Computed values

LAK gives cubic Pd$_3$NiRu$_4$P$_4$ (P-43m, cubic) (remark: doubtful: it includes the strain energy of another functional's geometry) an alloy formation enthalpy from the F-43m parent compounds RuPdP and RuNiP of 12.70 meV/atom.